Simulation summary

We ran r2SCAN on r2SCAN+rVV10 geometries on a C atom (in a molecule with no bond to the surface; bonded to 2 H, N and C; one of 4 alike) of intact adsorbed SiH2(NEt2)2 on amorphous SiO2 bearing 4.1 OH groups per square nanometer (at a coverage of 0.69/nm²) (remark: one small patch, and a learned potential made the glass; the surface is metastable, as it has a lower form) and found that its net Bader charge of the carbon atom in the ground state is 0.42 e, its Bader charge of C with the core hole (hole charge included) is -0.74 e, its ΔN_Bader of the adsorbate (core-hole state minus ground state, overestimates charge transfer) is 0.06 and its max–min spread in initial-state C 1s chemical shifts among like atoms is 0.45 eV.